DFT results

Calculations on the aqueous cleavage of the Si-N bond of Si(OH)3-NHSi(OH)3 (a cluster model of silicon nitride) by water (helped by NH3) (3 further explicit waters, etchant at 1 mol/L, associative path) with B3LYP-D4/C-PCM (remark: this method missed its lab check; ωB97M-V's Si-N barriers are far below those from measured etch rates) yield a Gibbs free energy increase at 25 °C between the two points that define the ωB97M-V barrier of 61.5 kJ mol⁻¹. Calculations on the complex formed by a substitutional In impurity and a substitutional N impurity in diamond-cubic germanium (space group Fd-3m) (at the measured lattice, charge -1, spin 1/2, about C3v symmetry, nucleus: In with 1 N at 2.32 Å and 3 Ge at 2.60 Å, part of the defect, 3.46 Å from the atom with the most spin) with DD-PBE0 on HSE06 geometries (remark: the cell is far too small for this state; sensitive to the k-mesh) yield a ∫(ρ↑ − ρ↓) dV over the atom's Voronoi cell of 0.019 electrons. With ωB97M-V/SMD//B3LYP-D4, we obtain for the first TS of aqueous Ga-O scission in Ga(OH)F(H2O)-OGa(OH)2(H2O) (Ga2O3 cluster model) by H2O2, its O-O bond preserved (3 further explicit waters, etchant at 1 mol/L, a path on which the metal first binds the new group; at this point: Ga-O forms) a Wiberg bond index (WBI) for the Ga-O bond to the departing group of 0.48 and a Wiberg index of the developing Ga···O bond of 0.13. Calculations on an individual Pt atom on the (0001) surface of Mg with PBEsol (remark: the same calculation in r2SCAN+rVV10 missed its lab check on barriers; the adatom is metastable, as it's lower once it enters or rearranges the surface) yield a surface migration energy by the hopping mechanism, easiest direction of 0.221 eV and an exchange diffusion barrier with a surface atom of 0.175 eV. Calculations on the reaction Ru(MeCp)2* → Ru(MeCp)* + (MeCp)* on Ru(0001) precovered with 10.1 H per nm² (simulation cell of 1.59 nm² in the surface plane) with harmonic transition-state theory on r2SCAN+rVV10//rev-vdW-DF2 (remark: the same calculation in rev-vdW-DF2 missed its lab check on clean surfaces' barriers; the search may have missed a lower arrangement of the layer; DFT didn't follow the whole path; may be too fast, as any rise to the separated fragments isn't counted) yield a lg(k_fwd/s⁻¹) at 200 °C of -2.4, a lg(k_fwd/s⁻¹) at 300 °C of 0.2, a lg(k_fwd/s⁻¹) at 400 °C of 2.1 and a log10 of the reactive sticking coefficient at 300 °C, neglecting site blocking by the layer of -4.5. With r2SCAN with a full core hole, we obtain for an O atom (neighbours Zn at 1.92 Å (which has 4 O), Zn at 2.06 Å (4 O), In at 2.13 Å (5 O), In at 2.37 Å (6 O); 2.03 Å from the defect) at an O vacancy (charge +2; the missing O was bonded to 1 In and 3 Zn; nearest metals Zn at 2.2 Å, In at 2.2 Å, Zn at 2.3 Å, Zn at 2.3 Å and In at 2.8 Å) in a-In–Ga–Zn–O with cation ratio In:Ga:Zn = 5:1:3 (spectrum broadened by 1 eV, photon energies calibrated using the experimental ZnO peak) (remark: not checked against measurements; a learned potential made the glass) an O K-edge absorption intensity at the top of peak 1 of 3 (as a cross section) of 1.12 Mb, an absolute height of the 2nd of 3 peaks in the oxygen K-edge absorption spectrum of 0.90 Mb and a peak absorption cross section σ_peak at the oxygen K edge (3rd peak out of 3) of 0.35 Mb. With rev-vdW-DF2//r2SCAN+rVV10, we obtain for aniline adsorbed on bare tetragonal SrTiO3(001), SrO-ended (molecular adsorbate, areal density 0.83 nm⁻²) (remark: the real surface's reconstruction is left out) an E_ads (negative for stable adsorption) of -0.85 eV. Calculations on Zr-doped MgZnO2 (Pmc2₁), 6.25% Zr_Mg, 1.3×10²¹ cm⁻³ (long-range-ordered alloy, regularly spaced neutral dopants, constrained to the pristine r2SCAN cell) with r2SCAN (remark: not checked against measurements) yield an average linear lattice strain if the cell were allowed to relax of 0.724 %, a fractional change in lattice parameter a upon cell relaxation of 0.961 %, an εb, dopant-induced strain along b with the cell relaxed of 0.714 %, a fractional change in the c lattice constant if the supercell were relaxed of 0.498 %, a Δa/a per unit doping concentration of 5.47 Å3 and a theoretical bandgap shift caused solely by the dopants' lattice strain of -0.061 eV. With HSE06, we obtain for Cd on Ga's site next to interstitial F in wurtzite GaN (space group P63mc) (charge -1, spin 1/2, about C1 symmetry, nucleus: Ga with 4 N at 1.93 to 1.95 Å, 4.54 Å from the atom with the most spin) (remark: the isotropic part lacks core polarization) an isotropic hf interaction constant a of ⁶⁹Ga of 11.5 MHz and a Ga-69 dipolar hyperfine constant A_dip (A∥ = A_iso + 2A_dip) of 4.39 MHz. With r2SCAN, we obtain for Pca2₁ HfO2 with 3.12% Be on cation sites, compensated by vacancies on 1.56% of O sites (biaxially strained (-2%) (111) film, single Hf31BeO63 SQS, coherent polarization reversal, O-crossing path through Pbcm (cation planes traversed)) (remark: not checked against measurements) a barrier height for polarization switching of 161.0 meV per formula unit, an end-point energy difference of the switching path (final minus initial) at fixed dopant arrangement of 11.5 meV per formula unit and a half of the polarisation reversal 2P_s along the c-axis of 69.3 μC cm⁻². With r2SCAN, we obtain for an O atom (bonded to 4 In; 3.87 Å from the defect) at interstitial H (charge +1; as a hydroxyl; nearest metals In at 2.4 Å, In at 2.7 Å, In at 2.7 Å, In at 2.8 Å and In at 2.8 Å) in am-In2O3 (remark: such values missed their lab check; a learned potential made the glass) a ¹⁷O quadrupole coupling C_Q (eQV_zz/h) of 3.26 MHz and an electric-field-gradient (EFG) asymmetry η of 0.19. Calculations on an O atom (bonded to 2 Ga and 1 Zn at 1.86 to 1.96 Å) in amorphous In-Ga-Zn oxide (In:Ga:Zn = 1:3:6) (defect-free, quenched sample 8) with HSE06 on r2SCAN geometries (remark: such values missed their lab check; a learned potential made the glass) yield a ¹⁷O quadrupole coupling C_Q (eQV_zz/h) of 5.48 MHz. Calculations on a C dangling bond (backed by three Si) near the interface of SiO2 on the polar faces of 4H-SiC (0.8 Å into the 4H-SiC from interface 2, the C face, (000-1), of 4H-SiC against SiO2, total charge 0, reaction: C-H + H2O → C-OH + H2) with HSE06 (remark: one path at one site in one model; not checked against measurements) yield a reaction energy of 2.41 eV. Calculations on interstitial F in Nb4N3 (space group I4/mmm) (another low site, F next to 6 Nb and 5 N, 1.90 Å from the nearest ideal Nb site) with r2SCAN+rVV10 on rescaled r2SCAN geometries (remark: not checked against measurements; the lowest interstitial has a host atom off its site, which may take a high barrier to reach) yield an energy above the r2SCAN ground-state configuration (F coordinated by 6 Nb and 6 N, host N displaced from its lattice position, ZPE not included) of 0.18 eV. Calculations on t-phase Hf0.5Zr0.5O2 (P42/nmc) with 6.25% Lu (cation-site basis) and 1.56% compensating O vacancies (O-site basis) (on a (111) polar-phase template at 0% epitaxial strain, in its own energetically favored orientation, one Hf15Zr15Lu2O63 quasirandom configuration) with HSE06 on r2SCAN+rVV10 geometries (remark: the same calculation in r2SCAN+rVV10 missed its lab check) yield an energy relative to the polar orthorhombic Pca2_1 film of 28.5 meV per formula unit. Calculations on the elementary step *Al(acac)(CH3)2 → *Al(CH3)2 + *acac on RuAl(110) (Al/Ru-terminated) (acac: acetylacetonate) with optB88-vdW//rev-vdW-DF2 (remark: this method puts whole depositions too far uphill) yield a ΔE_rxn (species adsorbed separately) of 0.69 eV. Calculations on the Me-amd → CH3NC(CH3)NCH2 + H step, all species adsorbed, on the Co/Si-terminated (110) surface of CoSi2 (Me-amd: N,N'-dimethylacetamidinate) with harmonic transition-state theory on optB88-vdW//rev-vdW-DF2 (remark: the same calculation in rev-vdW-DF2 missed its lab check on barriers) yield a lg(k_fwd/s⁻¹) at 200 °C of 2.9, a lg(k_fwd/s⁻¹) at 300 °C of 4.6, a lg(k_fwd/s⁻¹) at 400 °C of 5.7 and a base-10 logarithm of the per-site reverse rate constant in s⁻¹ at 300 °C and unit coverages of 2.7. Calculations on an individual Ti atom on the (100) surface of Pd with transition-state theory on r2SCAN+rVV10 with PBEsol's prefactor (remark: this method missed its lab check on barriers; the adatom is metastable, as it's lower once it enters or rearranges the surface; the slab's magnetism may be an artefact) yield a hopping rate per path in the easiest direction at 25 °C of 7.3e-11 s⁻¹, a hopping rate per path in the easiest direction at 100 °C of 2.7e-06 s⁻¹, a hopping rate per path in the easiest direction at 250 °C of 0.43 s⁻¹ and a hopping rate per path in the easiest direction at 400 °C of 330 s⁻¹. Calculations on a Zn atom (bonded to 5 O at 1.91 to 2.30 Å) in amorphous In-Ga-Zn oxide (In:Ga:Zn = 10:1:1) (defect-free, quenched sample 5) with r2SCAN (remark: such values missed their lab check; a learned potential made the glass) yield a ⁶⁷Zn NMR quadrupolar coupling parameter C_Q of -26.4 MHz and an electric-field-gradient (EFG) asymmetry η of 0.39. With rev-vdW-DF2//r2SCAN+rVV10, we obtain for fluorinated bixbyite Y2O3(111) (3.1 bridging F/nm²) after adsorption of 4.1 HF/nm² (lateral cell area of 1.94 nm²) (remark: a rebuilt layer, which a real surface needn't reach) a ΔE_vac vs. the unmodified surface (referenced to the potential deep in the slab) of -0.95 eV. With LAK on r2SCAN geometries, we obtain for an H atom (of a hydroxyl; nearest O at 1.016 and 2.77 Å; its O has Zn at 2.10 Å (which has 4 O), In at 2.15 Å (5 O), In at 2.23 Å (5 O); H at 1.260 Å) at two interstitial H from a split H2 (charge 0; as one H on metal and a hydroxyl; the metals nearest to either H are Zn at 1.8 Å, In at 2.0 Å, Zn at 2.5 Å, In at 2.6 Å and In at 2.6 Å) in a-InZnO (In:Zn = 2:1) (remark: such values missed their lab check, which had only other elements; a learned potential made the glass) a ²H quadrupole coupling constant C_Q of 0.167 MHz and an electric-field-gradient (EFG) asymmetry η of 0.06. With r2SCAN, we obtain for Ag interstitial in a-TaB2 (largest-void insertion with ionic relaxation, mean of the per-site values) (remark: this method missed its lab check; a learned potential made the glass; other atoms move most in some hops; an estimate, as the glass settled further at some sites; single hops understate the barrier to diffusion) a solution energy at the transition state of the lowest-barrier hop (bulk Ag reference) of 5.27 eV. With PBEsol, we obtain for antipolar orthorhombic (Pbca) ZrO2 with Ba on 3.12% of the cation sites and W on 3.12% of the cation sites (stress-free, one quasi-random Zr30BaWO64 cell) (remark: not checked against measurements) a total energy difference with respect to the polar Pca2_1 polymorph of -14.9 meV per formula unit. With RPBE on r2SCAN geometries, we obtain for amorphous W50Si20N30 with one W atom replaced by Mg (averaged over the different sites) (remark: not checked against measurements; a learned potential made the glass) an energy of substitution with Mg and W chemical potentials taken from the bulk elements of 0.03 eV.